Simulation summary

tetragonal CuZr₂Sb₃ (P4̄m2, no. 115), neutral Cu-site vacancy, 24 atoms per supercell; DFT-PBEsol; mean outward NN displacement Δr around the defect: 0.019 Å; max. displacement of host atoms: 0.040 Å
monoclinic MnTe₂S₆ (C2/m, no. 12), neutral S-site vacancy (next to 1 Mn), 27 atoms per supercell; r²SCAN+rVV10; mean outward NN displacement Δr around the defect: 0.199 Å; max. displacement of host atoms: 0.296 Å
orthorhombic SrCaAuSi₃ (Fmmm, no. 69), neutral antisite Sr on the Ca sublattice, 24 atoms per supercell; DFT-r2SCAN; mean outward NN displacement Δr around the defect: 0.027 Å; max. displacement of host atoms: 0.042 Å
Nb6C3N (R3), neutral Nb vacancy (site 1 of 2), 40-atom cell; DFT-r2SCAN; mean outward NN displacement Δr around the defect: 0.008 Å; max. displacement of host atoms: 0.078 Å
SnZnSeTe (Cm), neutral Zn vacancy, 36-atom cell; r²SCAN+rVV10; mean outward NN displacement Δr around the defect: 0.188 Å; max. displacement of host atoms: 0.747 Å
monoclinic ZrCu₅Al₇ (C2, no. 5), neutral Al-site vacancy (next to 7 Al, 6 Cu and 1 Zr), 26 atoms per supercell; DFT-r2SCAN; mean outward NN displacement Δr around the defect: -0.015 Å; max. displacement of host atoms: 0.060 Å
monoclinic Ga₆N₅Sb (Pm, no. 6), neutral Ga-site vacancy (site 3 of 6), 24 atoms per supercell; DFT-r2SCAN; mean outward NN displacement Δr around the defect: -0.007 Å; max. displacement of host atoms: 1.820 Å
YSc3Al2N6 (C2/m), neutral N vacancy (next to 3 Al, 2 Sc and 1 Y), 36-atom cell; DFT-r2SCAN; mean outward NN displacement Δr around the defect: 0.098 Å; max. displacement of host atoms: 0.167 Å
Sn5TeSe5 (P-1), neutral Se-on-Sn antisite (site 1 of 3), 33-atom cell; DFT-r2SCAN; mean outward NN displacement Δr around the defect: 0.006 Å; max. displacement of host atoms: 0.341 Å
tetragonal URuGa₅ (P4/mmm, no. 123), neutral antisite Ru on the Ga sublattice (11-fold site), 28 atoms per supercell; DFT-PBEsol; mean outward NN displacement Δr around the defect: -0.044 Å; max. displacement of host atoms: 0.095 Å
tetragonal Y₃Ru₂Ni (P4/mmm, no. 123), neutral Ru-site vacancy, 24 atoms per supercell; DFT-r2SCAN; mean outward NN displacement Δr around the defect: 0.013 Å; max. displacement of host atoms: 0.069 Å
monoclinic Ca₃Mg₇Ag₄ (C2/m, no. 12), neutral Ca-site vacancy (14-fold site), 42 atoms per supercell; DFT-r2SCAN; mean outward NN displacement Δr around the defect: -0.049 Å; max. displacement of host atoms: 0.305 Å
cubic WCrMn₄ (F4̄3m, no. 216), neutral antisite Mn on the W sublattice, 24 atoms per supercell; DFT-r2SCAN (remark: doubtful); mean outward NN displacement Δr around the defect: -0.013 Å; max. displacement of host atoms: 0.040 Å
trigonal NiAu₂Sb₆ (P3̄1m, no. 162), neutral Au-site vacancy, 27 atoms per supercell; DFT-r2SCAN; mean outward NN displacement Δr around the defect: -0.096 Å; max. displacement of host atoms: 0.130 Å
orthorhombic La₂FeGe₄ (Amm2, no. 38), neutral Ge-site vacancy (site 1 of 4), 35 atoms per supercell; DFT-PBEsol; mean outward NN displacement Δr around the defect: 0.183 Å; max. displacement of host atoms: 0.185 Å
Sc2MnPd9 (P4/mmm), neutral Mn-on-Pd antisite (site 1 of 4), 24-atom cell; DFT-r2SCAN; mean outward NN displacement Δr around the defect: -0.025 Å; max. displacement of host atoms: 0.048 Å
rhombohedral Zr₂Ir₃In₂ (R3̄m, no. 166), neutral Ir-site vacancy (11-fold site), 28 atoms per supercell; DFT-r2SCAN; mean outward NN displacement Δr around the defect: -0.026 Å; max. displacement of host atoms: 0.113 Å
monoclinic HgZn₂Te₃ (Pm, no. 6), neutral Zn-site vacancy (site 4 of 4), 24 atoms per supercell; DFT-r2SCAN; mean outward NN displacement Δr around the defect: -0.124 Å; max. displacement of host atoms: 0.272 Å
PbSnS2 (R-3m), neutral Pb-on-S antisite (next to 6 Pb), 32-atom cell; DFT-r2SCAN; mean outward NN displacement Δr around the defect: 0.067 Å; max. displacement of host atoms: 0.203 Å
tetragonal CrFeNi₆ (P4/mmm, no. 123), neutral antisite Cr on the Ni sublattice (next to 4 Cr and 8 Ni), 32 atoms per supercell; DFT-r2SCAN (remark: doubtful); mean outward NN displacement Δr around the defect: 0.012 Å; max. displacement of host atoms: 0.028 Å
orthorhombic Pt₂Cu₅Zn (Pbam, no. 55), neutral antisite Zn on the Cu sublattice (site 3 of 3), 32 atoms per supercell; DFT-r2SCAN; mean outward NN displacement Δr around the defect: 0.013 Å; max. displacement of host atoms: 0.050 Å
tetragonal La₂Pd₄AuAl₃ (P4̄m2, no. 115), neutral antisite Au on the Al sublattice (5-fold site), 40 atoms per supercell; DFT-r2SCAN; mean outward NN displacement Δr around the defect: 0.117 Å; max. displacement of host atoms: 0.769 Å
tetragonal Au₅Cu₄Al (P4/mmm, no. 123), neutral Cu-site vacancy (next to 8 Au and 6 Cu), 40 atoms per supercell; DFT-r2SCAN; mean outward NN displacement Δr around the defect: -0.035 Å; max. displacement of host atoms: 0.137 Å
Pb6S2Se3Te (P-1), neutral S vacancy, 36-atom cell; DFT-r2SCAN; mean outward NN displacement Δr around the defect: -0.081 Å; max. displacement of host atoms: 0.429 Å
monoclinic ordered InTe₀.₁₂₅S₀.₃₇₅Se₀.₅ (Pm, no. 6), neutral In-site vacancy (site 8 of 8), 32 atoms per supercell; r²SCAN+D3(BJ); mean outward NN displacement Δr around the defect: -0.311 Å; max. displacement of host atoms: 1.418 Å
rhombohedral Zr₃C₂ (R3̄m, no. 166), neutral Zr-site vacancy (6-fold site), 35 atoms per supercell; DFT-r2SCAN; mean outward NN displacement Δr around the defect: 0.156 Å; max. displacement of host atoms: 0.157 Å
tetragonal La₂Cu₃Ga₄Ge (P4̄m2, no. 115), neutral antisite Ge on the Cu sublattice (4-fold site), 40 atoms per supercell; DFT-r2SCAN; mean outward NN displacement Δr around the defect: 0.090 Å; max. displacement of host atoms: 0.131 Å
monoclinic ordered PbS₀.₅Se₀.₂₅Te₀.₂₅ (Pm, no. 6), neutral Se-site vacancy, 32 atoms per supercell; r²SCAN+rVV10; mean outward NN displacement Δr around the defect: -0.057 Å; max. displacement of host atoms: 0.279 Å
rhombohedral ordered Ga₀.₈₇₅Al₀.₁₂₅As₀.₁₂₅Sb₀.₈₇₅ (R3m, no. 160), neutral antisite Al on the Sb sublattice (site 7 of 7), 48 atoms per supercell; DFT-r2SCAN; mean outward NN displacement Δr around the defect: -0.128 Å; max. displacement of host atoms: 0.134 Å
Zr5Al2Sb (Fmmm), neutral Zr vacancy (14-fold site), 32-atom cell; DFT-r2SCAN; mean outward NN displacement Δr around the defect: 0.002 Å; max. displacement of host atoms: 0.074 Å
triclinic Ga₇P₃AsSb₃ (P1, no. 1), neutral P-site vacancy (site 1 of 3), 42 atoms per supercell; DFT-r2SCAN; mean outward NN displacement Δr around the defect: -0.129 Å; max. displacement of host atoms: 0.606 Å
rhombohedral La₈Ge₃Se₅ (R3̄m, no. 166), neutral Se-site vacancy (site 3 of 3), 32 atoms per supercell; DFT-r2SCAN; mean outward NN displacement Δr around the defect: 0.021 Å; max. displacement of host atoms: 0.039 Å